a-InGaZnO$_{4}$, O atom (neighbours Ga at 1.87 Å (which has 5 O), Zn at 1.91 Å (4 O), In at 2.10 Å (5 O); 2.56 Å from the defect) at interstitial H (charge -1; as H on metal; nearest metals Zn at 1.6 Å, In at 2.0 Å, Zn at 2.5 Å, Zn at 2.5 Å and Ga at 3.0 Å) by r²SCAN ΔSCF (remark: not checked against measurements; a learned potential made the glass; usually not the lowest form at this charge; without the cell's charged background, about 0.2 eV higher per unit of positive charge) => O 1s core-level shift (CLS) from the mean O binding energy in the pristine film -0.44 eV